First-principles data

Calculations on a Cl atom (bonded to Si of the surface) of reacted HCl (split into Cl (on Si) and H (on Si)) on bare Si(100) slab with p(2×2) dimer buckling (coverage 0.85 per nm²) with PBEsol ΔSCF on r2SCAN+rVV10 geometries (remark: other products may be lower) yield a binding energy E$_{b}$ of the chlorine 2p3/2 level with respect to the vacuum level of the surface without adsorbates (calibrated to one measured line) of 203.96 eV.

Calculations on a Cl atom (bonded to 3 Zn of the surface) of reacted MoO2Cl2 (split into ClMoO2 (on F, O and Zn) and Cl (on Zn)) on fluorinated wurtzite ZnO(10-10), with 11.9 F per nm² (coverage 0.75 per nm²) with r2SCAN ΔSCF on r2SCAN+rVV10 geometries (remark: its lab check passed, but had no case like this; the surface is metastable, as it has a lower form; other products may be lower) yield a binding energy E$_{b}$ of the chlorine 2p3/2 level with respect to the vacuum level of the surface without adsorbates (calibrated to one measured line) of 205.97 eV.